{"compound": "CsTlBr2", "space_group": "R-3m", "system": "substitutional sulfur impurity at the bromine site (S_Br), site fraction 1/14", "method": "DFT (r2SCAN)", "unit-cell edge length a [Å]": 4.922, "c [Å]": 23.98, "mean dopant-site bond length (CN = 6) [Å]": 3.315, "ΔV/V (per-atom volumes) [%]": -1.782}
{"compound": "AgSbS2", "space_group": "P-1", "system": "Mn substituting for Ag (2-fold site), 1 in 8", "method": "M05-2X", "theoretical max. energy gap near EF [eV]": 3.759, "theoretical E_gap (HOMO-LUMO) [eV]": 3.759, "net spin magnetisation per cell [μB]": 4, "maximum local spin moment [μB]": 4.478, "experimental value": "undoped AgSbS2 (phase not stated): band gap 1.73 eV"}
{"compound": "TaSnS4", "space_group": "P2_1/m", "method": "r²SCAN+D3(BJ)", "near-Fermi-level density of states (DOS, window half-width ≈ 0.4 eV) [states/eV per atom]": 0.250}
{"compound": "TiMo3Ga2C2", "space_group": "P3m1", "system": "neutral gallium vacancy (V_Ga) (next to 6 Ga and 6 Mo), relative to the pure elements, supercell of 32 atoms", "method": "r²SCAN+SOC", "remark": "doubtful: it includes the strain energy of another functional's geometry", "formation enthalpy [eV]": 1.99}
{"compound": "Tl6SePo2", "space_group": "C2/m", "method": "PET-MAD-S 1.6 (machine-learned potential)", "G_Hill [GPa]": 5.31, "aggregate Young's modulus Y (VRH) [GPa]": 14.05, "Poisson's ratio (Hill)": 0.323, "longitudinal sound velocity vl (polycrystalline) [km s⁻¹]": 1.583, "isotropic aggregate VS [km s⁻¹]": 0.809, "Debye temperature (elastic) [K]": 79.43}
{"compound": "Ca6NbO8", "space_group": "I4/mmm", "system": "neutral native niobium interstitial (Nb_i), relative to the pure elements, supercell of 30 atoms", "method": "DFT (r2SCAN)", "formation enthalpy [eV]": 4.03}
{"compound": "ZrTiPdIn", "space_group": "P4mm", "system": "neutral zirconium-on-indium antisite (Zr_In), 32-atom simulation cell", "method": "DFT (r2SCAN)", "mean outward displacement of first-shell atoms from the defect site [Å]": -0.010, "maximum atomic displacement in the host lattice [Å]": 0.162}
{"compound": "CaMgLaAg", "space_group": "P4mm", "method": "SOGGA11", "near-Fermi-level density of states (DOS, window half-width ≈ 0.4 eV) [states/eV per atom]": 0.852}